DFT results

compound & symmetry & system & measured & functional & remark & result \\
\hline
rhombohedral CdCSe$_3$ & R$\bar{3}$c, no. 167 & - & - & SevenNet-l3i5 (machine-learned potential) & doubtful: it relaxed to a cell whose proportions differ from the given one's by over 8% & compression modulus 33 GPa \\
rhombohedral CsRbO$_6$Br$_2$ & R3m, no. 160 & - & - & LAK & - & average electron effective mass 0.82 m_0 \\
ZnO & - & +3.6% biaxial strain in the (0001) plane & - & rigid-ion Morse (force field) & - & E(ε) − E(0) 12.68 meV atom⁻¹; average in-plane stress (tensile positive) 2.216 GPa \\
rock-salt BaTe & Fm$\bar{3}$m, no. 225 & +1.5% uniaxial strain along [001] & unstrained BaTe (Fm-3m): density = 5.13 g/cm³ (298 K) & DFT-PBEsol & - & theoretical density 5.196 g/cm³; mean NN distance 3.466 Å; minimum first-shell coordination distance d$_{min}$ of Ba 3.466 Å; maximum first-shell Ba–neighbour separation r$_{max}$ 3.524 Å; mean lateral strain ε$_{lat}$ -0.153 % \\
monoclinic Cu$_3$Al$_2$GaO$_6$ & C2/m, no. 12 & - & - & DFT-PBEsol & - & average electron effective mass 0.60 m_0 \\
AlSb & - & +1.5% biaxial strain in the (110) plane & - & DFT-PBE & - & E(ε) − E(0) 4.303 meV atom⁻¹; average in-plane stress (tensile positive) 1.513 GPa \\
orthorhombic TaWN$_2$ & Imm2, no. 44 & - & - & DFT-r2SCAN & - & electron-phonon coupling strength λ 0.731; electron mean free path at 300 K 4.413 nm \\
2H-LiNbS2 & P63/mmc & - & - & DFT (LDA) & - & harmonic mean of the directional hole effective masses 0.567 m_0 \\
rock-salt LaP & - & - & - & optB88-vdW & - & calculated bandgap 0.0 eV \\
hexagonal ordered Hf$_{0.5}$Zr$_{0.5}$C & P$\bar{6}$m2, no. 187 & - & - & optB88-vdW & - & heat of formation -0.8 eV/atom \\
tetragonal AlB$_2$P$_2$As & I$\bar{4}$m2, no. 119 & - & - & DFT (LDA) & - & volume 15 Å3/atom \\
hexagonal TiWVC & P6$_3$mc, no. 186 & - & - & DFT-PBEsol & - & theoretical density 9.541 g/cm³; mean NN distance 2.267 Å; a-axis length 2.919 Å; unit-cell edge length c 13.90 Å; average V-site bond length (12 nearest neighbors) 2.856 Å \\